Simulation summary

fluorinated monoclinic HfO₂(001) with 7.6 × 10¹⁴ bridging F atoms/cm², Si atom (bonded to N and 3 C; one of 2 alike) of intact adsorbed SiMe3(NHSiMe3), θ = 0.95 nm⁻² by r2SCAN ΔSCF on r2SCAN+rVV10 geometries (remark: not checked against measurements; one of several forms of this termination; the surface is metastable, as it has a lower form) => core-level Si 2p3/2 binding-energy shift (relative to Si bonded to N and 3 C in gaseous SiMe3(NHSiMe3)) 0.10 eV, initial-state part of the Si 2p3/2 shift (relative to Si bonded to N and 3 C in gaseous SiMe3(NHSiMe3)) 1.01 eV, final-state (screening) part of the Si 2p3/2 shift (relative to Si bonded to N and 3 C in gaseous SiMe3(NHSiMe3)) -0.91 eV
low-cristobalite SiO₂ (101) facet carrying trimethylsilyloxy groups at 2.4/nm² and OH at 2.4/nm², Si atom (in a molecule with no bond to the surface; bonded to H and 3 N) of intact adsorbed SiH(NMe2)3, θ = 0.61 nm⁻² by r2SCAN ΔSCF on r2SCAN+rVV10 geometries (remark: not checked against measurements; one of several forms of this termination) => core-level Si 2p3/2 binding-energy shift (relative to Si bonded to H and 3 N in gaseous SiH(NMe2)3) -0.31 eV, initial-state part of the Si 2p3/2 shift (relative to Si bonded to H and 3 N in gaseous SiH(NMe2)3) 0.43 eV, final-state (screening) part of the Si 2p3/2 shift (relative to Si bonded to H and 3 N in gaseous SiH(NMe2)3) -0.74 eV